| Compound | Case | Functional | Remark | Result |
|---|---|---|---|---|
| the aqueous oxidation of the Si-H bond of SiH(SiH3)2-H (a cluster model of silicon) by H2O2 with HF | 3 further explicit waters, etchant at 1 mol/L, its parts already together, one-step oxidation | PBE0-D3(BJ)/SMD//B3LYP-D4 | this method missed its lab check | ΔGRC relative to isolated reactants (T = 25 °C) 26.3 kJ/mol; ΔG‡ vs separated reactants (Si–O and H–O formation, Si–H and O–O cleavage, transfer of 2 H, 25 °C) 135.3 kJ/mol; Gibbs free energy change from the separated reactants to the product complex at 25 °C -386.5 kJ/mol |
| HF-mediated Ge–Si bond scission in the SiGe model cluster Ge(SiH3)(OH)2-SiH3 in water | 3 further explicit waters, etchant at 1 mol/L, associative path | ωB97M-V/SMD//B3LYP-D4 | this method missed its lab check | ΔGRC relative to isolated reactants (T = 25 °C) 15.0 kJ/mol; ΔG for forming the first intermediate, an adduct, from the separate reactants at 25 °C 54.1 kJ/mol; ΔG(isolated reactants → transition state 2) for cleavage of the Ge–Si bond at 25 °C 148.5 kJ/mol; free energy of intermediate 2, with the bond cleaved and a new group on the centre, relative to the isolated reactants at 25 °C 141.9 kJ/mol; Gibbs free energy change from the separated reactants to the product complex at 25 °C -25.0 kJ/mol |